H2Ti6O13 [C2/m, #12], neutral Vac_O (site 4 of 7), 42-atom supercell | r2SCAN | average outward relaxation of the first-neighbor shell around the defect: 0.409 Å | largest displacement of a host atom: 0.480 Å
Fe3Co4 [R-3m, #166], neutral Vac_Fe (next to 7 Co and 1 Fe), 28-atom supercell | PBEsol | average outward relaxation of the first-neighbor shell around the defect: -0.053 Å | largest displacement of a host atom: 0.134 Å
SnGeSSe [Pm, #6], neutral Vac_Sn (site 3 of 4), 32-atom supercell | rev-vdW-DF2 | average outward relaxation of the first-neighbor shell around the defect: 0.309 Å | largest displacement of a host atom: 1.125 Å
Ba3Ti4O9 [R-3m, #166], neutral Vac_Ti (site 1 of 2), 32-atom supercell | r2SCAN | average outward relaxation of the first-neighbor shell around the defect: 0.149 Å | largest displacement of a host atom: 0.374 Å
InGaSTe [P-6m2, #187], neutral Te_S, 32-atom supercell | r²SCAN+D3(BJ) | average outward relaxation of the first-neighbor shell around the defect: 0.121 Å | largest displacement of a host atom: 0.123 Å
Rh3Pt5 [C2, #5], neutral Vac_Pt (next to 8 Pt and 4 Rh), 32-atom supercell | r2SCAN | average outward relaxation of the first-neighbor shell around the defect: -0.061 Å | largest displacement of a host atom: 0.083 Å
BaThP2O8 [C2/c], neutral O vacancy (site 3 of 4), 48-atom cell | HSE06 | average outward relaxation of the first-neighbor shell around the defect: -0.181 Å | largest displacement of a host atom: 0.225 Å
InGaAl2Sb4 [P-42m, #111], neutral Vac_Sb, 32-atom supercell | r2SCAN | average outward relaxation of the first-neighbor shell around the defect: -0.498 Å | largest displacement of a host atom: 2.924 Å
Ti2AlO [P63/mmc], neutral Ti-on-Al antisite, 32-atom cell | r2SCAN | average outward relaxation of the first-neighbor shell around the defect: 0.024 Å | largest displacement of a host atom: 0.069 Å
KZnB3O6 [P-1, #2], neutral Vac_O (site 6 of 6), 44-atom supercell | HSE06 | average outward relaxation of the first-neighbor shell around the defect: -0.236 Å | largest displacement of a host atom: 0.499 Å
CsNiC2N2Br [I4/mmm, #139], neutral C_N, 28-atom supercell | r2SCAN (remark: doubtful: the result may have an error that comes from the set-up or the analysis) | average outward relaxation of the first-neighbor shell around the defect: -0.136 Å | largest displacement of a host atom: 0.200 Å
KTe3O6F [R-3, #148], neutral Vac_F, 44-atom supercell | r2SCAN | average outward relaxation of the first-neighbor shell around the defect: -0.084 Å | largest displacement of a host atom: 0.168 Å
MgYIr4 [F-43m, #216], neutral Y_Ir, 24-atom supercell | r2SCAN | average outward relaxation of the first-neighbor shell around the defect: 0.090 Å | largest displacement of a host atom: 0.169 Å
La3Pt2In3 [P-62m], neutral Pt-on-La antisite, 24-atom cell | PBEsol | average outward relaxation of the first-neighbor shell around the defect: -0.248 Å | largest displacement of a host atom: 0.729 Å
ScRh4Ga3 [Pmmm, #47], neutral Vac_Rh (next to 4 Ga and 4 Sc), 32-atom supercell | r2SCAN | average outward relaxation of the first-neighbor shell around the defect: -0.065 Å | largest displacement of a host atom: 0.094 Å
SrAgGe3 [I4mm, #107], neutral Vac_Ag, 25-atom supercell | r2SCAN | average outward relaxation of the first-neighbor shell around the defect: -0.242 Å | largest displacement of a host atom: 0.290 Å
IrRhCo2 [I-4m2, #119], neutral Co_Ir, 36-atom supercell | r2SCAN | average outward relaxation of the first-neighbor shell around the defect: -0.034 Å | largest displacement of a host atom: 0.059 Å
Sc5Sb4Se [Immm, #71], neutral Sb_Sc (site 2 of 3), 30-atom supercell | r2SCAN | average outward relaxation of the first-neighbor shell around the defect: 0.038 Å | largest displacement of a host atom: 0.081 Å
Mg2WPd9 [P4/mmm, #123], neutral W_Mg, 48-atom supercell | r2SCAN | average outward relaxation of the first-neighbor shell around the defect: -0.052 Å | largest displacement of a host atom: 0.083 Å
SrCaNI [P63mc, #186], neutral Vac_Ca, 32-atom supercell | r2SCAN | average outward relaxation of the first-neighbor shell around the defect: 0.256 Å | largest displacement of a host atom: 0.258 Å
Cs2ScCoBr6 [P-3m1, #164], neutral Vac_Cs, 30-atom supercell | r2SCAN | average outward relaxation of the first-neighbor shell around the defect: 0.032 Å | largest displacement of a host atom: 0.053 Å
Ca2LaN2 [R-3m, #166], neutral Vac_La, 35-atom supercell | r²SCAN+D3(BJ) | average outward relaxation of the first-neighbor shell around the defect: 0.318 Å | largest displacement of a host atom: 0.321 Å
BePbZn6S8 [Cm], neutral Zn vacancy (site 2 of 6), 32-atom cell | r2SCAN | average outward relaxation of the first-neighbor shell around the defect: -0.043 Å | largest displacement of a host atom: 0.230 Å
YCu4P2 [P42/mnm], neutral P-on-Cu antisite, 28-atom cell | r2SCAN | average outward relaxation of the first-neighbor shell around the defect: 0.070 Å | largest displacement of a host atom: 0.514 Å
K2NaCoN6O12 [Fm-3, #202], neutral Na_K, 44-atom supercell | r2SCAN | average outward relaxation of the first-neighbor shell around the defect: -0.044 Å | largest displacement of a host atom: 0.058 Å
Ti3VMn4 [P4/mmm, #123], neutral Va_Ti (site 1 of 2), 32-atom supercell | r2SCAN (remark: doubtful) | average outward relaxation of the first-neighbor shell around the defect: -0.038 Å | largest displacement of a host atom: 0.042 Å
tetragonal Heusler FeRh2Sn, neutral Vac_Fe, 32-atom supercell | r2SCAN | average outward relaxation of the first-neighbor shell around the defect: 0.010 Å | largest displacement of a host atom: 0.129 Å
Ti2FeCoSb2 [P-4m2, #115], neutral Fe_Sb, 24-atom supercell | r2SCAN (remark: doubtful) | average outward relaxation of the first-neighbor shell around the defect: -0.098 Å | largest displacement of a host atom: 0.104 Å
Ti3Nb2Al2C3 [R-3m, #166], neutral Nb_Al, 40-atom supercell | r2SCAN | average outward relaxation of the first-neighbor shell around the defect: 0.014 Å | largest displacement of a host atom: 0.057 Å
InGa3Al3Sb7 [P1, #1], neutral Vac_Al (site 3 of 3), 28-atom supercell | r2SCAN | average outward relaxation of the first-neighbor shell around the defect: -0.284 Å | largest displacement of a host atom: 0.596 Å
Ag2SnSb [P21/m, #11], neutral Sn_Ag (site 2 of 2), 32-atom supercell | r2SCAN | average outward relaxation of the first-neighbor shell around the defect: 0.135 Å | largest displacement of a host atom: 0.235 Å
Pd2Sn [P-62m, #189], neutral Vac_Sn (9-fold site), 27-atom supercell | r2SCAN | average outward relaxation of the first-neighbor shell around the defect: -0.101 Å | largest displacement of a host atom: 0.177 Å